First-principles data

At the r2SCAN+rVV10 level, the reaction Si-CH3 + NH3 → Si-NH2 + CH4 of one molecule with one Si-CH3 bond in Si₃₀C₁₀O₅₅H₃₀ supercell representing OSG (SiCOH) with 1 terminal methyl per 3 Si (at one 1.83 Å bond picked for a low transition state, with the attacked Si bonded to 3 O and 1 C, and the leaving C to 3 H and 1 Si at angles of 110°, 111° and 112° to the bond, in the product) (remark: the glass is a bond-switching model) shows a distance of the molecule's nitrogen atom from the attacked silicon atom of 1.68 Å.
According to r2SCAN+rVV10, the reaction Si-CH3 + NH3 → Si-NH2 + CH4 of one molecule with one Si-CH3 bond in amorphous porous organosilicate (SiCOH) with a 2:3 molar ratio of methyl groups to silicon (Si₂₇C₁₈O₄₅H₅₄ structural model) (at one 1.84 Å bond picked as typical, with the attacked Si bonded to 3 O and 1 C, and the leaving C to 3 H and 1 Si at angles of 111°, 111° and 112° to the bond, in the product) (remark: the glass is a bond-switching model) has a distance of the molecule's nitrogen atom from the attacked silicon atom of 1.70 Å.